We ran one-shot HSE06 on r2SCAN+rVV10 orbitals and geometries on a t-ZrO2 (112) slab in vacuum (P42/nmc, 8 cation layers) (bare surfaces, 1 × 2 lateral supercell, indices for lattice parameters 3.6, 3.6 and 5.2 Å) (remark: this method missed its lab check; it may have no barrier to the lower form; only metastable; the k-mesh can miss a band edge) and found that its bulk-based ionization potential (IP) of the surface with higher E_vac is 7.75 eV and its E_vac − E_VBM(bulk) on the side with the lower vacuum level is 7.43 eV.
We ran r2SCAN+rVV10 on a freestanding Hf0.5Zr0.5O2 membrane with (100) faces and 6 cation layers, derived from the polar oIII polymorph (Pca2_1) (polar along c, Hf and Zr ordered in alternate layers, after adsorption of 4 H2O on each face of the 26 Å² cell) (remark: not checked against measurements; some molecules are loosely bound and turn easily; sensitive to the arrangement of H; the k-mesh can miss a band edge) and found that its ionisation energy EI on the P+ side is 5.60 eV, its IP (P⁻ surface) is 5.86 eV, its electron affinity (positive polarization face) is 1.08 eV, its electron affinity (EA) on the face with negative polarisation charge is 1.35 eV and its computed band gap Eg (counting any surface states) is 4.51 eV.
When a t-HfO2 (001) slab in vacuum (P42/nmc, 6 cation layers) (bare surfaces, 1 × 2 lateral supercell, indices for lattice parameters 3.6, 3.6 and 5.2 Å) is calculated with one-shot HSE06 on r2SCAN+rVV10 orbitals and geometries (remark: this method missed its lab check; it may have no barrier to the lower form; only metastable; the k-mesh can miss a band edge), the ionization energy from the bulk VBM averaged over both surfaces is 9.04 eV.